formula  space group  theory  remark  formation energy from the elements [eV/atom]  lab value
MnCoPd₂Cu₈  I4mm, #107  MACE-MPA-0 (machine-learned potential)  -  0.0  -
C8H6Br4  P-1  r2SCAN+D3(BJ)  -  -0.1  -
Ni₇Au₂  P6̄2m, #189  MACE-MPA-0 (machine-learned potential)  -  0.2  -
CaNi₂As₂  P4/nmm, #129  r²SCAN  -  -0.7  -
ScTiNi  P6̄2m, #189  optB86b-vdW  doubtful: it includes the strain energy of another functional's geometry  -0.3  -
Ba₄PbSeI₂  P2/m, #10  GGA-PBEsol  -  -1.5  -
CrTa₄NbB₆  P2/m, #10  GGA-PBEsol  -  -0.5  -
TaNbMn₂Cr₂  Imm2, #44  r²SCAN  doubtful  0.0  -
dicobalt carbide (Co₂C)  Pbcn, #60  SevenNet-l3i5 (machine-learned potential)  -  0.1  Co2C (Pnnm): formation enthalpy = 16.7 kJ/mol (298 K)
Ba₃Tl₂P₄  C2/c, #15  r²SCAN  -  -0.8  -
Ta₂Ge  I4/mmm, #139  RPA@r2SCAN  -  -0.2  -
HfNb₂Cu  P4/mmm, #123  DFT-LDA  -  0.1  -